Crystal	System	Functional	Remark	Result
3C-SiC	Bi_Si, net charge +1 e	GGA-PBEsol	from a small supercell, whose images affect the defect strongly	isotropic on-site force constant of Bi 26.1 eV/Å²
diamond (C)	Bi_C, net charge +1 e	r²SCAN	-	isotropic on-site force constant of Bi 57.1 eV/Å²
α-Al2O3	Bi on Al's site, neutral	GGA-PBEsol	-	on-site IFC of Bi (softest axis) 16.9 eV/Å²; on-site force constant of Bi along the intermediate principal axis 30.3 eV/Å²; on-site force constant of Bi along the stiffest direction 30.3 eV/Å²